Computed values

compound & symmetry & case & theory & result \\
\hline
monoclinic Ag2 Al2 O1 S3 & Pc & - & evGW0@PBEsol & computed electronic band gap 2.70 eV \\
In2GaAlSb4 & I-42m & - & GGA-PBEsol & formation energy from the elements -0.09 eV atom⁻¹ \\
orthorhombic B2 Cr3 V1 & Fmm2 & uniaxial strain ε = +1.6% along [001] & r²SCAN+rVV10 & density of states N(E) averaged over approximately E$_{F}$ ± 0.2 eV 0.740 states/eV per atom; E$_{strain}$ 3.196 meV/atom; uniaxial stress (tension positive) 6.868 GPa \\
rhombohedral As2 Bi2 S1 Te5 & R3m & - & B3PW91 & computed E$_{g}$ (direct) 1.081 eV \\